DFT results

Formula	Space group	System	Functional	Remark	Result
adsorbate-free CoSi2(111) cut to expose an intact Si-Co-Si sandwich layer	-	N atom (bonded to 3 Si of the surface) of adsorbed atomic N, coverage 0.91 per nm²	r2SCAN on r2SCAN+rVV10 geometries	a bond of the surface opens	Bader charge on N in the ground state -2.17 e; Bader charge on N in the core-hole state, including the charge of the hole -1.74 e; Bader electron gain ΔN of the adsorbate in response to core ionization (overestimates the transferred charge) 0.57
reaction Mo(PhMe)2* + O* → Mo(cyclo[C(CH2)CHCHCHCHCH])(PhMe)* + OH* on Mo(110)	-	-	harmonic transition-state theory on rev-vdW-DF2	this method missed its lab check on barriers	log10 of the forward rate coefficient in s⁻¹ per surface site at 200 °C, for unit coverages of the reactants 0.6; log10 of the forward rate coefficient in s⁻¹ per surface site at 300 °C, for unit coverages of the reactants 2.7; log10 of the forward rate coefficient in s⁻¹ per surface site at 400 °C, for unit coverages of the reactants 4.2; log10 of the reverse rate constant in s⁻¹ at 300 °C, per site at unit coverages -18.2
unsupported orthorhombic SnO2(100) film (α-PbO2 type, Pbcn, 8 cation layers)	-	indexed on a 4.7 × 5.7 × 5.2 Å cell, bare	r2SCAN+rVV10	not checked against measurements	effective CN in cation plane 1, numbered from the surface inward and averaged over both faces 4.9; effective CN in cation plane 2, numbered from the surface inward and averaged over both faces 5.9; effective CN in cation plane 3, numbered from the surface inward and averaged over both faces 6.0; effective CN in cation plane 4, numbered from the surface inward and averaged over both faces 6.0
gaseous AlCCl2H3O in the saturated vapor over solid Al3(OMe)3Cl6	-	molecular crystal, space group P21/c, 4 formula units per primitive cell	r2SCAN-D4//rev-vdW-DF2	the same calculation in rev-vdW-DF2 missed its lab check on differences between like compounds; melting and decomposition are ignored; this method overstates metal-organics' vapor pressures, on average over tenfold	mole fraction at the temperature giving a vapor pressure of 1 Torr 1.5e-15
amorphous InGaZnO4 of low density (5.53 g/cm³)	-	Ga atom (neighbours O at 1.83, 1.87 and 1.88 Å; H at 1.62 Å; nearest metal Ga at 2.97 Å; 1.62 Å from the defect) at an O vacancy holding one H (charge -1; as H on metal; the missing O was bonded to 1 In, 1 Ga and 2 Zn; nearest metals Ga at 1.9 Å, Zn at 2.0 Å, In at 2.2 Å, Zn at 2.7 Å and Ga at 3.5 Å)	HSE06 on r2SCAN geometries	such values missed their lab check; a learned potential made the glass; it may ionize in a larger cell; metals trap two of the electrons, and in HSE06 such forms are almost never as stable as charge +1	nuclear quadrupole coupling constant C_Q of ⁷¹Ga 26.9 MHz; asymmetry parameter of the nuclear quadrupole interaction 0.67
α-cristobalite SiO2(101) surface with a single-silanol density of 4.9 nm⁻²	-	reaction Ta-O-H* + Hf(NMe2)4 → Ta-O-Hf(NMe2)3* + HNMe2 (next cycle's ligand exchange; following O-H* + TaCl5 → O-TaCl4* + HCl and then O-TaCl4* + H2O → O-TaCl3(OH)* + HCl and then O-TaCl3(OH)* + H2O → O-TaCl2(OH)2* + HCl and then O-TaCl2(OH)2* + H2O → O-TaCl(OH)3* + HCl and then O-TaCl(OH)3* + H2O → O-Ta(OH)4* + HCl; the grafted Ta is bonded to one O and one OH of the surface), 1.63 nm² cell	rev-vdW-DF2//r2SCAN+rVV10	r2SCAN+rVV10 missed its lab check on barriers; no saddle was found	overall activation energy, largest rise from any state to a later one, with desorption included 0.70 eV
gas-phase ion-pair formation e⁻ + WEtCl5 → WCl5⁻ + C2H5⁺ + e⁻	-	-	ωB97M-V//ωB97X-D3(BJ)	not checked against measurements; far from the other functionals	thermochemical threshold at 0 K 5.21 eV
Ag	Fm-3m	free-standing 3.05 nm thick (110) film, 21 atomic layers, 300 K, current along [1-10]	r2SCAN	not checked against measurements	width-normalized ballistic conductance 36.1 G₀/nm; ballistic conductance normalised to cross-sectional area 0.918 ×10¹⁵ S/m²; bulk-normalized ballistic conductance per area 1.01; electrical conductivity normalized to the bulk value for the same constant relaxation time 0.985
MgO	Fm-3m	interstitial C, neutral, 2 unpaired electrons, 1e20 defects/cm³	PBEsol (partly with r2SCAN force constants) + T-matrix and Boltzmann transport	the same calculation in r2SCAN missed its lab check; leaves out scattering by the defect's spin or reorientation	lattice contribution to the thermal conductivity at 200 K 54.5 W/(m K); lattice contribution to the thermal conductivity at 400 K 30.2 W/(m K); lattice contribution to the thermal conductivity at 600 K 20.3 W/(m K)
amorphous InGaZnO_x (In/Ga/Zn molar ratio 2/1/1)	-	O atom (bonded to 2 In and 1 Ga; 2.94 Å from the defect) at an O vacancy (charge +2; the missing O was bonded to 1 In and 2 Ga; nearest metals Ga at 2.3 Å, In at 2.5 Å, Ga at 2.6 Å, In at 3.1 Å and In at 3.6 Å)	LAK on r2SCAN geometries	such values missed their lab check; a learned potential made the glass	¹⁷O QCC (C_Q) 3.30 MHz
Si0.5Ge0.5(100)-(2×1), one Cl on each dimer atom, with 1.6 Cl nm⁻² subsequently substituted by F	-	removal of one surface atom as SiF(g), 1.23 nm² cell	HSE06//r2SCAN+rVV10	not checked against measurements; an upper bound; one random arrangement of the alloy	removal energy at the easiest site found, with any ligands taken from the surface 5.45 eV
SiO2/4H-SiC(1-100) stack	-	O atom (bonded to 2 Si at 1.65 Å with an angle of 116°; 3.9 Å from the defect's centre; 4.2 Å into the amorphous SiO2 from the interface) at a Si dangling bond (backed by three C) with added F (charge 0; 0.5 Å into the amorphous SiO2 from the interface) in a stack	HSE06 ΔSCF	atoms' shifts narrowly missed their lab check; one small model of the interface	O 1s core-level shift relative to the same atom in the defect-free structure -0.09 eV
CaF2	Fm-3m	interstitial H, in the lowest form on its migration path	r2SCAN	not checked against measurements	V_rel (q = +1, E_F = VBM) 6.5 Å^3; V_rel (q = +1, E_F = CBM) 17.2 Å^3
(OH + H)/GaAs(110) (one Ga-OH bond per top Ga, one As-H bond per top As)	-	N atom (in C6H18HfN3; bonded to 2 C and Hf; accepting an H bond from O; one of 3 alike) of the adsorbed product of the step O-H* + Hf(NMe2)4 → O-Hf(NMe2)3* + HNMe2, coverage 0.74 per nm²	HSE06 ΔSCF on r2SCAN+rVV10 geometries	not checked against measurements; the surface is metastable, as it has a lower form; the product may have lower forms	N 1s CLS vs. the N site with one Hf and 2 C as bonded neighbours in gas-phase TDMAHf -0.57 eV
tetragonal (P42/nmc) Hf0.5Zr0.5O2 with Ce on 12.5% of the cation sites	-	clamped to the polar phase's (111) plane at 0% biaxial strain, in its own lowest orientation, one quasi-random Hf14Zr14Ce4O64 cell	LDA	not checked against measurements	shortest pseudocubic lattice parameter 5.062 Å; intermediate pseudo-cubic cell parameter 5.073 Å; long-axis lattice parameter of the pseudocubic cell 5.150 Å
gas-phase dissociation ZrF(NMe2)2 → ZrF(NMe2) + NMe2	-	-	r2SCAN-D4//ωB97X-D3(BJ)	not checked against measurements; a ground state's spin is unsure	bond dissociation energy at 0 K 3.86 eV
one Kr atom on free-standing monolayer h-BN with a ten-atom hole (two fused rings) whose 8 rim atoms each carry one H	-	the relaxed defect's two sides differ, and one is called the upper	transition-state theory on r2SCAN+rVV10	not checked against measurements; rough, by a factor of ten or more; no tunnelling	log10 of the permeation rate per pore in s⁻¹ from the gas at 1 bar and 25 °C -0.2; log₁₀ of the preexponential factor A in s⁻¹ for crossing the membrane, per opening, from gas at 25 °C and 1 bar 6.0; log10 of the permeation rate per pore in s⁻¹ from the gas at 1 bar and 400 °C 3.4; log₁₀ of the preexponential factor A in s⁻¹ for crossing the membrane, per opening, from gas at 400 °C and 1 bar 6.2
bare AlN(10-10)	-	band of the umbrella of CH3 bonded to Al and Si (mixed with the umbrella of CH3 bonded to Si; one mode per cell) at the reacting site after the step SiMe3(NMe2) → SiMe3* + NMe2*, 0.9 nm² cell	rev-vdW-DF2	not checked against measurements; the product may have lower forms	infrared intensity per cell for polarization perpendicular to the surface 17 km/mol
gaseous NiF(dmamp)	-	name: (1-dimethylamino-2-methyl-2-propoxo)fluoronickel	ωB97M-V//ωB97X-D3(BJ)	the singlet is spin-contaminated, so the true gap may differ much	singlet–triplet electronic energy gap (E_S − E_T) 0.42 eV
Ru in place of one Ni atom 0.3 Å below the Ni/Si-terminated NiSi(111) surface	-	axes b < a < c	RPBE on rescaled rev-vdW-DF2 geometries	the same calculation in rev-vdW-DF2 missed its lab check on pure metals	substitution energy ΔE_sub (Ru source: solid Ru, Ni sink: bulk ferromagnetic Ni) -0.10 eV; energy of segregation from the corresponding site 4.0 Å deep to this site (negative if favorable) -0.10 eV
R3m-phase InGaZnO4 doped on the Zn site at Mg/(Mg + Zn) = 25 at.% (3.1×10²¹ Mg atoms/cm³)	-	crystal with Ga and Zn in separate layers, periodic array of neutral dopants, at the undoped r2SCAN lattice, no spin-orbit coupling	TASK on r2SCAN geometries	not checked against measurements	CB velocity ratio (doped/undoped, corrected for zone folding, at the E_F expected for 1 e⁻ per dopant) 1; unfolded conduction-band spectral weight at the Fermi level expected for one electron per dopant 98 %; Mg-projected weight of the conduction band at the E_F expected for one electron per dopant 0.3 %; site-projected conduction-band weight (replaced atom, before doping, at the level reached with one electron per dopant) 1.9 %
gas-phase reaction S(OEt)2 → S(OEt) + OEt	-	-	a collision-limit estimate on r2SCAN-D4//PBE0-D3(BJ)	not checked against measurements	maximum possible log10 k∞ at 200 °C, k∞ in s⁻¹ -6.5; maximum possible log10 k∞ at 300 °C, k∞ in s⁻¹ -1.8; maximum possible log10 k∞ at 400 °C, k∞ in s⁻¹ 1.5
breakup of the free CdI⁺ molecular ion into atomic cadmium and I⁺	-	-	ωB97M-V//ωB97X-D3(BJ)	not checked against measurements	D(0 K) 3.28 eV
gas-phase reaction TiPh(OMe)3 → Ti(OMe)3 + Ph	-	-	a collision-limit estimate on ωB97M(2)//PBE0-D3(BJ)	not checked against measurements	maximum possible log10 k∞ at 200 °C, k∞ in s⁻¹ -11.2; maximum possible log10 k∞ at 300 °C, k∞ in s⁻¹ -5.6; maximum possible log10 k∞ at 400 °C, k∞ in s⁻¹ -1.7
gaseous ScCl3(CO)⁺	-	doublet, cation of: carbonyltrichloroscandium	ωB97X-D3(BJ)	-	zero-point energy E_ZP 0.294 eV; lowest harmonic vibrational frequency 25 cm⁻¹; largest harmonic wavenumber 2363 cm⁻¹
amorphous InGaZnO_x (In/Ga/Zn molar ratio 1/1/4)	-	O atom (bonded to 2 In and 1 Ga; 3.33 Å from the defect) at interstitial H (charge -1; as a hydroxyl; nearest metals Zn at 2.3 Å, In at 2.6 Å, Ga at 2.7 Å, In at 2.8 Å and Ga at 2.8 Å)	LAK on r2SCAN geometries	such values missed their lab check; a learned potential made the glass; it may ionize in a larger cell; metals trap two of the electrons, and in HSE06 such forms are almost never as stable as charge +1	¹⁷O QCC (C_Q) 2.85 MHz
scission of the Si-N bond of Si(NHSiH3)2F-NHSiH3 (a Si3N4 model cluster) by OH⁻ in aqueous solution	-	3 further explicit waters, etchant at 1 mol/L, associative path	r2SCAN-D4/SMD//B3LYP-D4	this method missed its lab check; the change with temperature is unreliable; ωB97M-V's Si-N barriers are far below those from measured etch rates	log10 of the Eyring rate constant per bond (s⁻¹) at 80 °C and 1 M etchant 4.3
H-terminated Si(111) (one H per top-layer Si atom)	-	Ru atom (in H2O4Ru; bonded to 4 O, and to 3 Si of the surface) of reacted RuO4 (split into Ru (on Si), 2 × OH (with H from the slab, on Si) and 2 × O (on Si)), coverage 0.87 per nm²	r2SCAN ΔSCF on r2SCAN+rVV10 geometries	not checked against measurements; other products may be lower; less sure for a transition metal in a compound	initial-state contribution to the Ru 3d5/2 core-level shift relative to Ru bonded to 4 O in gas-phase RuO4 -8.99 eV
amorphous indium-gallium oxide (1:1 In:Ga)	-	In atom (neighbours O at 2.13, 2.13, 2.21, 2.21 and 2.30 Å; nearest metal Ga at 3.12 Å; 4.55 Å from the defect) at an O vacancy (charge +1; the missing O was bonded to 3 Ga; nearest metals Ga at 1.8 Å, Ga at 2.5 Å, Ga at 2.7 Å, In at 3.0 Å and Ga at 3.3 Å)	LAK on r2SCAN geometries	a learned potential made the glass; it may ionize in a larger cell; this form is never the stable one in HSE06	local s spin magnetization inside the PAW sphere 0.004 electrons; atomic p spin population (PAW sphere) 0.001 electrons; d spin density integrated over the atom's PAW sphere 0.000 electrons
adsorbed HI + adsorbed Cl → adsorbed HCl + adsorbed I over Co(0001)	-	-	r2SCAN+rVV10//rev-vdW-DF2	the same calculation in rev-vdW-DF2 missed its lab check	energy barrier measured from the isolated adsorbed reactants 0.08 eV
Cu	Fm-3m	under a constant hydrostatic pressure of 4 GPa, in tension along [100], other stresses relaxed, stress and strain counted from the hydrostatic state	PBEsol	-	Cauchy stress at 1% tensile strain 1.00 GPa; Cauchy stress at 2.5% tensile strain 2.58 GPa; Cauchy stress at 5% tensile strain 5.57 GPa; Cauchy stress at 7.5% tensile strain 8.71 GPa
α-aluminium oxide	-	Al-site Zn, charge +1, spin 1, about C3 symmetry	HSE06	such values missed their lab check; not corrected for spin contamination	spin-spin dipolar zero-field splitting parameter D -279 MHz; absolute value of the rhombic ZFS parameter E (spin-spin part) 0.00 MHz